Simulation summary

Q: What does r2SCAN ΔSCF on r2SCAN+rVV10 geometries give for a C atom (bonded to 3 H and C; 3.3 Å above the adsorbate-free surface's top heavy atom; one of 5 alike) of intact adsorbed SiH2(NHtBu)2 on adsorbate-free β-Si₃N₄(0001) (areal coverage of 0.67 per square nanometer) (remark: its lab check passed, but had no case like this; the surface is metastable, as it has a lower form; partly dissociated, with a bond stretched by over 18%; at best metastable, as a reacted form is lower)?
A: The EB(C 1s) (adsorbate-free surface E_vac = 0, calibrated to one experimental line) is 290.54 eV.

Q: What does r2SCAN ΔSCF on r2SCAN+rVV10 geometries give for a C atom (in C4FeO4; bonded to O and Fe; one of 4 alike) of the adsorbed product of the step Fe(CO)5 → Fe(CO)4* + CO on hydroxylated m-HfO₂(1̄11) with terminal and bridging OH coverages of 2.3 and 2.3 nm⁻² (areal coverage of 0.76 per square nanometer) (remark: its lab check passed, but had no case like this; the product may have lower forms; less sure, as electrons probably drifted into a level that the hole pulls down)?
A: The EB(C 1s) (adsorbate-free surface E_vac = 0, calibrated to one experimental line) is 292.18 eV.

Task: estimate the r2SCAN ΔSCF on r2SCAN+rVV10 geometries result for a C atom (in C2H6InO; bonded to 3 H and C) of the adsorbed product of the step O-InEt2* + H2O → O-InEt(OH)* + C2H6 (earlier: InEt3 binds at O-H and loses Et as C2H6) on (0001) face of wurtzite-structure ZnO after hydroxylation, carrying 5.6 OH bridges per nm² (areal coverage of 0.92 per square nanometer) (remark: its lab check passed, but had no case like this; the slab has an unscreened polarization field; the slab's own field lowers the top's lines by roughly 0.2 eV against the substrate's; the product may have lower forms).
Answer: EB(C 1s) (adsorbate-free surface E_vac = 0, calibrated to one experimental line) 288.74 eV

Task: estimate the r2SCAN ΔSCF on r2SCAN+rVV10 geometries result for a C atom (in CH3Ga; bonded to 3 H and Ga) of reacted GaMe3 (split into CH3Ga (on Pt) and 2 × CH3 (on Pt)) on pristine Pt(111) (areal coverage of 0.94 per square nanometer) (remark: its lab check passed, but had no case like this; other products may be lower).
Answer: C 1s core-level binding energy relative to EF (calibrated against one experimental peak) 283.58 eV

Task: estimate the RPBE ΔSCF on r2SCAN+rVV10 geometries result for a C atom (in C2H5S; bonded to 2 H, C and S) of reacted EtSH (split into C2H5S (on Ni) and H (on Ni)) on pristine Ni(111) (areal coverage of 1.20 per square nanometer) (remark: its lab check passed, but had no case like this; other products may be lower).
Answer: C 1s core-level binding energy relative to EF (calibrated against one experimental peak) 284.86 eV

Q: What does HSE06 ΔSCF on r2SCAN+rVV10 geometries give for a C atom (in C2F3O2; bonded to 3 F and C) of the adsorbed product of the step OH* + CF3COOH → O2CCF3* + H2O on hydroxylated bixbyite Y2O3(111), with 3.1 bridging OH per nm² (coverage 0.52 per nm²) (remark: its lab check passed, but had no case like this; the product may have lower forms; less sure, as electrons probably drifted into a level that the hole pulls down)?
A: The EB(C 1s) (adsorbate-free surface E_vac = 0, calibrated to one experimental line) is 297.46 eV.

Task: estimate the r2SCAN ΔSCF on r2SCAN+rVV10 geometries result for a C atom (bonded to H, 2 C and Hf; one of 10 alike) of intact adsorbed HfCp2Cl2 on dehydrated a-SiO₂ (strained, exposed Si sites, 1.4 free OH nm⁻²) (areal coverage of 0.69 per square nanometer) (remark: its lab check passed, but had no case like this; one small patch, and a learned potential made the glass; the surface is metastable, as it has a lower form).
Answer: EB(C 1s) (adsorbate-free surface E_vac = 0, calibrated to one experimental line) 291.11 eV

Q: What does PBEsol ΔSCF on r2SCAN+rVV10 geometries give for a C atom (in C2H5S; bonded to 3 H and C) of reacted EtSH (split into C2H5S (on Al) and H (on O)) on clean α-Al₂O₃(11̄02) slab (areal coverage of 0.82 per square nanometer) (remark: its lab check passed, but had no case like this; other products may be lower)?
A: The EB(C 1s) (adsorbate-free surface E_vac = 0, calibrated to one experimental line) is 289.98 eV.

Task: estimate the PBEsol ΔSCF on r2SCAN+rVV10 geometries result for a C atom (bonded to 3 H and N; one of 2 alike) of intact adsorbed HNMe2 on bare Si0.5Ge0.5(100), with buckled dimers (p(2×2)) (coverage 0.82 per nm²) (remark: one random arrangement of the alloy).
Answer: EB(C 1s) (adsorbate-free surface E_vac = 0, calibrated to one experimental line) 291.19 eV

Task: estimate the r2SCAN ΔSCF on r2SCAN+rVV10 geometries result for a C atom (in CH3In; bonded to 3 H and In) of the adsorbed product of the step InMe2* → InMe* + Me* (earlier: InMe3 dissociates at its bond to Me) on clean TiN(100) surface (areal coverage of 0.86 per square nanometer) (remark: its lab check passed, but had no case like this; the program warned about the relaxation's electronic state; the product may have lower forms).
Answer: C 1s core-level binding energy relative to EF (calibrated against one experimental peak) 283.97 eV

Task: estimate the r2SCAN ΔSCF on r2SCAN+rVV10 geometries result for a C atom (bonded to 3 H and N; one of 6 alike) of intact adsorbed As(NMe2)3 on bare Cu(111) (coverage 1.14 per nm²) (remark: its lab check passed, but had no case like this; the hole is probably overscreened in this small cell).
Answer: C 1s core-level binding energy relative to EF (calibrated against one experimental peak) 285.79 eV

Task: estimate the r2SCAN ΔSCF on r2SCAN+rVV10 geometries result for a C atom (in C4H9O; bonded to 3 H and C; one of 3 alike) of reacted tBuOH (split into C4H9O (on Zr) and H (on O)) on clean monoclinic ZrO₂(1̄11) slab (areal coverage of 0.75 per square nanometer) (remark: its lab check passed, but had no case like this; other products may be lower).
Answer: EB(C 1s) (adsorbate-free surface E_vac = 0, calibrated to one experimental line) 289.64 eV